Formula, Space group, System, Method, Result
CdZn₄S₂Te₃, "R3m, no. 160", biaxially strained by -1.6% in the (101̄0) plane, HSE, lowest zone-center optical phonon frequency (negative if imaginary) 27.94 cm⁻¹
Y3ScC2Se2, P3m1, -, PET-OMat-S (machine-learned potential), elastic constant C44 69.25 GPa; Poisson's ratio (Hill) 0.220; polycrystalline P-wave velocity 6.019 km/s; polycrystalline shear wave velocity 3.605 km/s; elastic-constant Debye temperature TD 442.2 K
Al₄GeO₈, "C2/m, no. 12", -, TASK, calculated band gap 6.1 eV
CaBi2O6, P-31m, -, r²SCAN, static dielectric constant 11